Computed values

Q: What does PBE+rVV10L give for hexagonal MoVS2Se2 [P-6m2, No. 187] (+1.5% isotropic strain within the (0001) plane)?
A: The magnetic moment is 0.1 μB per atom.